Calculated properties

α-cristobalite SiO$_2$(101) with a single-silanol density of 4.9 nm⁻², band of the Si-O stretch of O bonded to Mo and Si (one mode per cell) at the reacting site after the step O-H* + Mo(NtBu)2(NMe2)2 → O-Mo(NtBu)2(NMe2)* + HNMe2, 1.6 nm² supercell / r²SCAN+rVV10 (remark: not checked against measurements; the product may have lower forms) / infrared intensity (per cell, field normal to the surface) 360 km/mol
clean Si(111)-2×2 with adatoms, band of the bend of SiH bonded to four Si (2 modes per cell) at the reacting site after the step BH3(g) → BH2* + H* (at an adatom and the nearest rest atom (bare Si and bare Si)), 1.5 nm² supercell / rev-vdW-DF2 (remark: not checked against measurements; the product may have lower forms) / infrared intensity (per cell, field normal to the surface) 0.1 km/mol